yttrium scandium indium nitride Y2ScInN4 (R-3m) by DFT-PBE => calculated smallest direct gap 1.482 eV
Mn-Fe-Co compound MnFe2Co (P4mm) by PET-OMat-S (machine-learned potential) => elastic constant C44 115.1 GPa, Poisson's ratio (Hill average) 0.221, longitudinal speed of sound in a polycrystal 5.534 km/s, transverse speed of sound in a polycrystal 3.313 km/s, elastic Debye temperature 485.2 K
(1 1 0) thortveitite-type V2Cd2O7 surface, film 16.6 angstroms in thickness by TPSS => calculated band gap 2.62 eV
HfZr2N3 (I4/mmm), neutral N vacancy (next to 1 Hf and 5 Zr), 30-atom cell, from the pure elements by MACE-MPA-0 (machine-learned potential) => formation energy 3.05 eV